Task: estimate the r2SCAN+rVV10, with independent particles result for AlYB₄ (space group No. 55).
Answer: film's extinction coefficient k at 193 nm 2.11, film's refractive index n at 193 nm 2.13 and thickness for an optical density of 3 at 193 nm 50 nm

Task: estimate the DFT-r2SCAN result for the (321) face of RuMo₄Si₃ (space group No. 140).
Answer: surface energy 2.39 J/m²